First-principles data

vacancy-ordered double perovskite K2TiCl6 by r2SCAN+rVV10 -> net magnetization 0.00 μB/atom
Ba2PI (R-3m) by r2SCAN+rVV10 -> net magnetization 0.00 μB/atom